HSE06 on r²SCAN geometries gives ZnO (zinc oxide) [P63mc] (wurtzite structure, in compression along [10-10], other stresses relaxed) (remark: not checked against measurements) an ideal strength in compression (estimated at the strain where the r2SCAN stress peaks) of 12.7 GPa.